1. amorphous indium zinc oxide with an atomic In:Zn ratio of 1:2, O atom (neighbours Zn at 1.94 Å (which has 4 O), Zn at 1.94 Å (4 O), Zn at 1.99 Å (4 O), In at 2.35 Å (6 O); 2.37 Å from the defect) with the most spin in its sphere at interstitial H (charge 0; as H on metal; nearest metals Zn at 1.8 Å, Zn at 2.0 Å, In at 2.2 Å, Zn at 3.1 Å and Zn at 3.1 Å): r2SCAN (remark: a learned potential made the glass; the structure isn't a minimum in HSE06; this form is never the stable one in HSE06) net s spin on the atom (in its PAW sphere) 0.005 electrons, net p spin on the atom (in its PAW sphere) 0.173 electrons
2. polar orthorhombic (Pca21) Hf0.5Zr0.5O2, (111) film at +1% biaxial strain, one quasi-random Hf16Zr16O64 cell, uniform polarization reversal through the tetragonal structure: PBEsol (remark: not checked against measurements) switching barrier 55.0 meV per formula unit, spontaneous polarization (half the charge switched along c) 52.1 μC/cm²
3. reactant complex of the gas-phase reaction Si(CH3)2(N(CH3)2)2 + cyclo[OSiH2OSiH2] → Si(CH3)2(N(CH3)2)(OSiH2OSiH2N(CH3)2), singlet; second reactant: a molecular model of a siloxane ring of two Si; surface modeled: silica: ωB97X-D3(BJ) Si-N distance (bond that the reaction breaks) 1.83 Å, Si-N Mayer bond order (bond that the reaction breaks) 0.79, Si-O distance (bond that the reaction breaks) 1.71 Å, Si-O Mayer bond order (bond that the reaction breaks) 0.94, Si-O distance (bond that the reaction forms) 3.09 Å, Si-O Mayer bond order (bond that the reaction forms) 0.03
4. the reaction NiCp(NO)(g) + 1/2 Si2Cl6(g) + 9/2 H2(g) → NiSi(s) + CpH(g) + 3 HCl(g) + NH3(g) + H2O(g): optB88-vdW//rev-vdW-DF2 (remark: this method missed its lab check, putting depositions too far uphill) electronic reaction energy -1.73 eV, reaction free energy with each gas at 1 bar (200 °C) -1.57 eV, reaction free energy with each gas at 1 bar (300 °C) -1.64 eV, reaction free energy with each gas at 1 bar (400 °C) -1.70 eV
5. gas-phase formation of IrH(CO)3 and AlH2Cl from IrCl(CO)3 and AlH3 via ligand exchange: r2SCAN-D4//ωB97X-D3(BJ) (remark: not checked against measurements) reaction enthalpy at 298 K -98.3 kJ/mol
6. hydrogen interstitial near the heterointerface of an amorphous SiO2 film on amorphous InGaZnO4, site in a-SiO2 at 4.1 Å from interface no. 2, bound to 1 O in the +1 state and to 1 Si in the -1 state: HSE06 (remark: one site in one model; one charge is only metastable; this method missed its lab check; includes rebonding) mass-weighted displacement ΔQ between the charge states (+1/0) 4.6 amu^½ Å
7. gaseous NbCl5(AsH3), name: (arsine)pentachloroniobium: ωB97M-V without VV10//ωB97X-D3(BJ) dipole moment 3.29 D
8. a 4-layer stack of MoS2 in AbA BcB AbA BcB stacking, sites lettered from the bottom, anions in capitals, in an applied vertical field D/ε0, positive upward, atoms held fixed: rev-vdW-DF2 (remark: not checked against measurements) out-of-plane electronic polarizability per area over ε0 (slope of the potential step against the field) 20.94 Å